Calculated properties

## Fe4PdPtB4 in P4/m, ferromagnetic order
r2SCAN results
density of states within about 0.4 eV of the Fermi level: 0.569 states/eV per atom
spin polarisation near the Fermi level: -43.95 %
largest spin moment on one atom: 2.641 μB

## Fe4Sb4Se3S in P1, at 5 gigapascals
r2SCAN results
remark: doubtful
electron effective mass: 1.88 electron masses

## L21 MnCo2Al
LDA results
magnetic moment: 1.00 μB per atom
observed: saturation moment per atom 1 μB

## YCuGe in P-6m2
r2SCAN results
remark: doubtful: it relaxed to a cell whose proportions differ from the given one's by over 8%
volume: 19.4 Å³ per atom

## BeZn2Se2Te in P3m1, +2.25% biaxial strain in the (10-10) plane, other dimensions held
HSE06 results
mean distance to the nearest neighbour: 2.417 Å
shortest distance from Te to its first shell of neighbours: 2.474 Å
longest distance from Te to its first shell of neighbours: 2.693 Å

## PtAsS in P2_13, using the PtSbS cell parameters
BEEF-vdW results
density of states within about 0.4 eV of the Fermi level: 0.491 states/eV per atom

## SrZrSb2 in R-3m
PET-OMAD-S (machine-learned potential) results
bulk modulus: 56 GPa

## NbW2Mo4 in C2/m, at 12 gigapascals
PBEsol results
density of states within about 0.2 eV of the Fermi level: 0.486 states/eV per atom